Calculations on an In atom (bonded to 6 O; 3.97 Å from the defect) at an O vacancy holding two H (charge 0; as two H on metals; the missing O was bonded to 3 In; nearest metals In at 1.9 Å, In at 2.3 Å, In at 2.4 Å, Zn at 3.2 Å and Zn at 3.3 Å) in amorphous indium zinc oxide with an atomic In:Zn ratio of 1:1 with DFT (r2SCAN) (remark: such values missed their lab check, which had only other elements; a learned potential made the glass; includes a lasting rearrangement of the glass) yield a ¹¹⁵In quadrupole coupling C_Q (eQV_zz/h) of 110 MHz and a quadrupolar asymmetry parameter η_Q of 0.36.

With HSE06 on r²SCAN geometries, we obtain for a Zn atom (with a share of the trapped electrons; neighbours O at 1.93, 1.99 and 2.15 Å; nearest metal Zn at 2.36 Å; 2.96 Å from the defect) at interstitial H (charge -1; as a hydroxyl; nearest metals Zn at 2.2 Å, Zn at 2.5 Å, Zn at 2.6 Å, In at 2.8 Å and In at 2.9 Å) in amorphous indium zinc oxide with an atomic In:Zn ratio of 1:2 (remark: such values missed their lab check; a learned potential made the glass; it may ionize in a larger cell; metals trap two of the electrons, and in HSE06 such forms are almost never as stable as charge +1) a ⁶⁷Zn quadrupole coupling constant (C_Q) of 24.5 MHz and a quadrupolar asymmetry parameter η_Q of 0.50.

With DFT (r2SCAN), we obtain for Be-Sn codoped zincblende GaN with 8.33% and 8.33% of the cations replaced, respectively (fully relaxed, single Ga40Be4Sn4N48 SQS) (remark: the same calculation in HSE06 missed its lab check) a calculated E_gap (counting any defect levels) of 1.84 eV.

With rev-vdW-DF2, we obtain for the reaction Rh(hfac)(CO)2* → Rh(CO)2* + hfac* on Rh(111) precovered with 2.5 CH3 per nm² (1.57 nm² cell, hfac: hexafluoroacetylacetonate) (remark: this method missed its lab check on clean surfaces' barriers; the barrier may be too high, as the path starts above the reactants' lowest state; the search may have missed a lower arrangement of the layer) an activation energy (E_a) relative to the adsorbed reactant state of 0.98 eV, a transition-state level on the energy profile, with the gas-phase reactant as zero of -2.48 eV and a change in transition-state energy from the clean surface, with both energies relative to the gas of 0.03 eV.

Calculations on the reaction Sc* + F* + HI(g) → ScI* + HF(g) at a top Sc atom (originally bonded to 6 F) on six-coordinated surface site of ScF3(100) (1.62 nm² surface cell) with ωB97M-V//r²SCAN+rVV10 (remark: not checked against measurements) yield a ligand-uptake reaction energy of -0.05 eV.

With HSE06 ΔSCF on r²SCAN+rVV10 geometries, we obtain for a Mo atom (bonded to 6 C) of intact adsorbed Mo(CO)6 on hydroxylated (-111) surface of monoclinic HfO2 (2.3 terminal OH/nm², 2.3 bridging OH/nm², 2.3 H2O/nm²) (coverage 0.76 × 10¹⁴ cm⁻²) (remark: not checked against measurements; less sure for a transition metal in a compound) a Mo 3d5/2 chemical shift relative to Mo bonded to 6 C in gas-phase hexacarbonylmolybdenum(0) of -0.43 eV.

With rev-vdW-DF2, we obtain for CH2CH on Al/Rh-terminated RhAl(110) with 15.8 preadsorbed Al atoms/nm² (surface cell area 1.01 nm²) (remark: this method missed its lab check on clean surfaces; the surface itself rearranges) an E_f (vs. CH4(g), H2(g)) of 2.16 eV and a weakening of adsorption relative to the clean surface (positive if weaker) of 0.14 eV.

Calculations on a Co-on-Ga substitution in zinc-blende gallium monoarsenide (F-43m, no. 216) (charge -1, spin 3/2, about Td symmetry, nucleus: Ga with 4 As at 2.45 to 2.46 Å, 6.92 Å from the atom with the most spin, mean of 12 alike) with r²SCAN on HSE06 geometries yield a net spin within the atom's Voronoi cell of 0.000 electrons.

Calculations on HI* → H* + I* on CO-precovered Ru(0001) (9.8 CO/nm²) (surface cell area 1.02 nm²) with RPBE//rev-vdW-DF2 (remark: not checked against measurements) yield a reaction energy with each species adsorbed separately of -1.53 eV.

With HSE06 on r²SCAN geometries, we obtain for a Zn atom (bonded to 4 O; 3.00 Å from the defect) at an O vacancy holding one H (charge +1; as H on metal; the missing O was bonded to 2 Ga and 1 Zn; nearest metals Ga at 1.7 Å, Zn at 3.0 Å, Ga at 3.0 Å, Ga at 3.2 Å and Ga at 3.5 Å) in amorphous gallium zinc oxide with an atomic Ga:Zn ratio of 2:1 (remark: such values missed their lab check; a learned potential made the glass; includes a lasting rearrangement of the glass) a ⁶⁷Zn quadrupole coupling constant (C_Q) of 32.4 MHz.

With RPBE//rev-vdW-DF2, we obtain for the reaction Ti(N(CH3)2)3(Cp)* → Ti(cyclo[CCHCHCHCH])(N(CH3)2)3* + H* on Si-terminated C54-TiSi2(111) precovered with 2.8 (Cp) per nm² (1.82 nm² cell) (remark: the reactant is unbound in this method, so this means little) an activation energy (E_a) relative to the adsorbed reactant state of 3.07 eV.

Calculations on the reaction NiCp(NO)* → Ni(Cp)* + NO* on Al/Ni-terminated NiAl(110) precovered with 22.4 Ni per nm² (0.94 nm² cell) with harmonic transition-state theory on optB88-vdW//rev-vdW-DF2 (remark: the same calculation in rev-vdW-DF2 missed its lab check on clean surfaces' barriers; the surface itself rearranges; the layer rearranges into a higher form than its reference, and a lower one may exist; an adsorbed state may be short-lived; may be too fast, as any rise to the separated fragments isn't counted) yield a log10 of the rate constant of the forward reaction in s⁻¹ at 200 °C of 7.3, a log10 of the rate constant of the forward reaction in s⁻¹ at 300 °C of 8.2 and a log10 of the rate constant of the forward reaction in s⁻¹ at 400 °C of 8.7.

With HISS, we obtain for an O vacancy with added 2 F near the interface of amorphous SiO2 on monolayer MoS2 (1.8 Å into the amorphous SiO2 from interface 1) (remark: one site in one model; not checked against measurements) a passivation reaction energy (exothermic negative), exchanging atoms with F2 gas molecules, Fermi level at mid-gap of monolayer MoS2 of -10.56 eV and a passivation reaction energy (negative if exothermic) from 2 HF, releasing H2 (Fermi level at mid-gap of monolayer MoS2) of -4.48 eV.

Calculations on gaseous ZrCl3(hmds) (name: (bis(trimethylsilyl)amido)trichlorozirconium) with ωB97M-V//ωB97X-D3(BJ) yield a nitrogen 2p content of the orbital vacated by vertical electron removal of 54 %, a carbon 2p content of the orbital vacated by vertical electron removal of 26 %, a chlorine 3p content of the orbital vacated by vertical electron removal of 6 %, a zirconium 4d content of the orbital vacated by vertical electron removal of 6 % and a r_rms of the orbital vacated on vertical ionisation of 2.2 Å.

With r²SCAN-D4//ωB97X-D3(BJ), we obtain for the gas-phase abstraction Rh(cod)Cp + Br → Rh(cyclo[CH2CH2CHCHCH2CHCHCH])Cp + HBr (cod: 1,5-cyclooctadiene) (remark: the same calculation in ωB97M-V missed its lab check on transition metals' reaction enthalpies) an enthalpy change from reactants to products at 298 K of -13.1 kJ/mol.

With DFT-PBEsol, we obtain for the band of the Ru-O stretch of OH bonded to Ru (mixed with the Ru-O stretch of O bonded to Ru and Si; one mode per cell) at the reacting site after the step O-Ru(C5H5)* + H2O + H2O → O-Ru(OH)* + CpH + H2O (earlier: RuCp2 binds at O-H and loses Cp as CpH) on low-cristobalite SiO2(101) (single-silanol coverage: 4.9 nm⁻²) (cell area 1.6 nm²) (remark: the product may have lower forms) a bond length averaged over the stretching bonds of 1.941 Å.